Computed values

formula & space group & theory & formation energy per atom [eV/atom] \\
\hline
AuCuZn & P3m1 & PBEsol & -0.11 \\
Ba2ZnSeO6 & Fm-3m & GAM & -1.45 \\
Nb2P3 & P-6m2 & PBEsol & -0.79 \\
Ti3Pd2Zn & P4mm & PBEsol & -0.46 \\